Calculated properties

Task: estimate the revPBE+D3(BJ) result for PbSnGe<sub>2</sub>P<sub>2</sub>As<sub>2</sub> (Cm) (1:1 superlattice).
Answer: mean density of states in a window of roughly ±0.4 eV centred on E<sub>F</sub> 0.309 states/eV per atom

Q: What does r2SCAN meta-GGA give for PtBaAs (P6<sub>3</sub>/mmc)?
A: The mean density of states in a window of roughly ±0.4 eV centred on E<sub>F</sub> is 0.525 states/eV per atom.